Simulation summary

* Hf4S6SeTe (P3m1): MACE-MPA-0 (machine-learned potential) (remark: doubtful: it includes the strain energy of another functional's geometry) formation energy -1.45 eV/atom